Calculated properties

tetragonal Ta4VC5 (space group I4/mmm, #139), O on the C site (O_{C}) (next to 6 Ta), substitution level 1/25 by r2SCAN (remark: doubtful: the cells may differ in a second way, such as a distortion that only some of them made, so their differences needn't come from the stated change) -> mean distance from the doped site to its 6 nearest neighbours 2.372 Å
monoclinic Pd2SnTe3Se3 (space group Cm, #8), neutral Se-site vacancy (VSe) (next to 2 Pd and 1 Sn), cell size N_atoms = 27 by PBEsol -> density of states within about 0.4 eV of the Fermi level 0.473 states/eV per atom